Simulation summary

At the SevenNet-l3i5 (machine-learned potential) level, the Mo-Ru compound MoRu3 (space group P63/mmc, no. 194) shows an elastic constant C44 of 62.66 GPa, a Poisson's ratio (Hill average) of 0.387, a longitudinal speed of sound in a polycrystal of 5.914 km/s, a transverse speed of sound in a polycrystal of 2.537 km/s and an elastic Debye temperature of 351.0 K.
At the DFT-PBEsol level, a substitutional Sb impurity at the Ti site in Ti-Cr compound TiCr2 (space group Fd-3m, no. 227) (on 1 of 8 sublattice sites) shows a density of states within about 0.4 eV of the Fermi level of 0.680 states/eV per atom.
According to r2SCAN+rVV10, the δ-Pd2Al3 (10-10) surface (space group P-3m1, no. 164) (18.2 Å thick layer) has a work function of 4.6 eV.
According to MACE-MPA-0 (machine-learned potential), Nb6AlSi2C3 (space group Cmcm) has a formation energy of -0.6 eV/atom.
According to r2SCAN+D3(BJ)-ATM, the hafnium molybdenum platinum silicide Hf2MoPtSi2 (space group Pmn21, no. 31) has a density of states within about 0.4 eV of the Fermi level of 0.507 states/eV per atom.
According to DFT (LDA), the (100) facet of strontium calcium zinc phosphide SrCaZnP2 (space group Cmc21, no. 36) (8.2 Å thick layer) has an ionization potential of 3.9 eV.
According to rVV10, a neutral Zr vacancy in ZrSnS3Se (space group Cm, no. 8) (36-atom cell, chemical potentials of the pure elements) has a formation energy of 6.3 eV.
At the DFT-HSE06 level, the copper bismuth selenide CuBiSe2 (space group Pnma, no. 62) shows a computed widest gap near the Fermi level of 1.052 eV and a computed gap between filled and empty levels of 1.052 eV.
According to PET-OMAD-S (machine-learned potential), a substitutional Ga impurity at the Si site (next to 3 Ge, 3 Mo, 2 Si and 2 Ta) in TaMo3Ge4Si4 (space group Pm, no. 6) (on 1 of 8 sublattice sites) has a substitution energy of 0.6 eV.
According to DFT-PBEsol, Ba2CuO2ClBr (space group Fmm2, no. 42) (remark: doubtful: it relaxed to a cell whose proportions differ from the given one's by over 8%) has a density of states within about 0.4 eV of the Fermi level of 0.189 states/eV per atom.
At the DFT-PBEsol level, the calcium plutonium oxide CaPuO4 (space group R-3m, no. 166) shows a magnetic moment of 0.3 μB/atom.
According to DFT-PBEsol, the (100) surface of Sr2Ag2In (space group C2/c) (20.5 Å film) has a work function of 2.5 eV.
At the DFT (LDA) level, the (101) facet of Ni-Cu-Al compound NiCu2Al3 (space group P4/mmm, no. 123) (11.2 Å thick layer) shows a work function of 4.4 eV.
According to DFT-r2SCAN, the (010) facet of scandium niobium oxide ScNb2O6 (space group P21/c, no. 14) (7.1 Å thick layer) has a mean distance to the nearest neighbour of 1.907 Å, a distance between the film's outermost nuclei of 6.903 Å and a shortest distance between two atoms of 1.814 Å.
At the PET-OMat-S (machine-learned potential) level, Sr2AgPd3Al4 (space group P-4m2) shows a volume of 21 Å³/atom.
At the PBEsol+SOC level, a substitutional Zn impurity at the Ag site in barium uranium silver sulfide Ba3UAgS6 (space group R-3c, no. 167) (on 1 of 4 sublattice sites) (remark: doubtful: the moment doesn't fit the electron count, so bands are partly filled on this k-mesh) shows a net spin moment of the cell of 3.864 μB, a largest spin moment on one atom of 1.100 μB and a largest orbital moment on one atom, in size of 1.561 μB.
At the r2SCAN+rVV10 level, a substitutional Mo impurity at the Ti site in zirconium titanium telluride ZrTi2Te6 (space group P-31m, no. 162) (on 1 of 6 sublattice sites) shows a lattice constant a of 6.622 Å, a lattice constant c of 6.699 Å, a mean distance from the doped site to its 6 nearest neighbours of 2.786 Å and a change in volume per atom of -1.400 %.
At the DFT-HSE06 level, the (010) facet of magnesium platinum silicide MgPt2Si2 (space group C2/m, no. 12) (10.3 Å thick layer) shows a work function of 4.3 eV.
At the DFT (LDA) level, a substitutional Ta impurity at the Pt site in 1T-PtSe2 (space group P-3m1, no. 164) (on 1 of 18 sublattice sites) shows a density of states within about 0.4 eV of the Fermi level of 0.289 states/eV per atom.
At the DFT-r2SCAN level, the (110) facet of Ta-Au-Al compound Ta2AuAl (space group P4/mmm, no. 123) (6.0 Å thick layer) shows a surface energy of 2.3 J/m2.
At the DFT (LDA) level, the (001) surface of TiPt2Zn2 (space group C2/m) (8.8 Å film) shows a density of states within about 0.2 eV of the Fermi level of 0.548 states/eV per atom.
At the PBEsol+DMFT level, HfTi2Si2 (space group P4/mbm) shows a largest lasting moment of a d shell in the paramagnet of 0.111 μB, a largest instantaneous moment of a d shell of 1.632 μB and a mass enhancement of the quasiparticles of 1.107.
At the DFT-PBEsol level, a neutral Al vacancy (site 1 of 3) in InAl5As6 (space group R3) (24-atom cell, from the pure elements) shows a formation energy of 3.8 eV.
At the DFT-r2SCAN level, the (100) facet of calcium zinc oxide Ca2ZnO3 (space group Immm, no. 71) (9.7 Å thick layer) shows a surface energy of 1.5 J/m2.
According to DFT-r2SCAN, the (100) surface of Na2InGaSe4 (space group I-4) (16.8 Å film) has a surface energy of 0.5 J/m2.
According to LMBJ, Sr2Ca2S3O (space group Imm2, no. 44) has a hole mass (harmonic mean over directions) of 0.969 m_e.
According to r2SCAN-L, TaW2S4Te2 (space group Cm) (remark: doubtful: it includes the strain energy of another functional's geometry) has a formation energy of -0.7 eV/atom.
According to DFT-PBEsol, the (001) facet of Nb-Au compound NbAu2 (space group Cmcm, no. 63) (9.6 Å thick layer) (remark: doubtful: the cells may differ in a second way, such as a distortion that only some of them made, so their differences needn't come from the stated change) has a work function of 4.9 eV.
According to DFT-r2SCAN, the (11-20) surface of Mg4Pt2GaSi (space group P-6m2) (8.6 Å film) has a density of states within about 0.2 eV of the Fermi level of 0.308 states/eV per atom.
According to DFT-HSE06, the zinc bismuth oxide ZnBi2O4 (space group C2/m, no. 12) has a lattice constant a of 10.39 Å, a lattice constant b of 3.414 Å, a lattice constant c of 6.692 Å, a density of 8.515 g/cm³, a mean distance to the nearest neighbour of 2.066 Å and a β of the conventional cell of 115.9 °.
At the PBEsol+D3(BJ)+SOC level, the (100) facet of Sc-Pd-Ga compound Sc2Pd2Ga (space group Immm, no. 71) (8.5 Å thick layer) shows a work function of 4.2 eV.
At the PET-OMat-S+D3(BJ) (machine-learned potential) level, a sheet of WMo4Se10 (space group Cm) (1 layer) shows a formation energy of -0.6 eV/atom.